DFT results

According to r2SCAN+U, CsCuRu2O8 (space group R-3) has an energy of formation of -1.07 eV per atom.
At the r2SCAN+U+rVV10 level, CrTlGe₂Cl₈ (space group P-3) shows a net moment of 0.25 μB per atom.
According to r2SCAN+rVV10, MgHPO3·6H2O (space group R3) has an electrons per atom (filled shells, H 1s) of 0.4, a band centre from the valence band top (filled shells, H 1s) of -6.06 eV, an electrons per atom (filled shells, P 3p) of 1.5, a band centre from the valence band top (filled shells, P 3p) of -4.61 eV, an electrons per atom (filled shells, O 2p) of 5.1 and a band centre from the valence band top (filled shells, O 2p) of -2.99 eV.
At the r2SCAN meta-GGA level, PdFeSi (space group P4/nmm) shows a volume of 13.0 Å³ per atom.
At the r2SCAN meta-GGA level, Np₂PbO₈ (space group C2/m) shows an electron mass (at 5° from a) of 19 m_e and an electron mass (along b) of 20 m_e.
At the r2SCAN+U level, CrMgP₂O₇ (space group P-1) shows an energy of formation of -2.61 eV per atom.
According to HSE06 hybrid DFT, NpCu₂K₂S₄ (space group C2/m) has a calculated band gap of 1.48 eV.
According to r2SCAN+U, VScSbO₆ (space group C2/c) has a site moments (V) of 0.80 μB.
At the r2SCAN meta-GGA level, Al₂Hf (space group I4₁/amd) shows a states at Fermi level with spin-orbit coupling of 0.25 per eV per atom and a cohesive energy with spin-orbit coupling of 4.88 eV/atom.
At the r2SCAN meta-GGA level, Ge₃P₄ (space group P-43m) shows a nearest neighbours (Ge–P) of 2.36 Å.
According to r2SCAN+U, CoGeIrO₆ (space group P-31c) has a field gradient Vzz (Co) of 9.18 ×10²¹ V/m², a field gradient's asymmetry (Co) of 0.43, a quadrupole coupling size (Co) of 93.3 MHz, a highest NQR line (Co) of 19.6 MHz, a field gradient Vzz (Ge) of 2.04 ×10²¹ V/m² and a field gradient's asymmetry (Ge) of 0.56.
At the r2SCAN meta-GGA level, SnGa₆In (space group Amm2) shows a permittivity at 633 nm (ε1) of -38 and a permittivity at 633 nm (ε2) of 26.